* clean As-terminated Si(001)-(2×1), neutral Al atom on Si's site, 2.36 nm² slab cell: r2SCAN+rVV10 (remark: includes a rearrangement of the surface) mean Al–host bond distance at a third-layer site beneath a dimer row 2.41 Å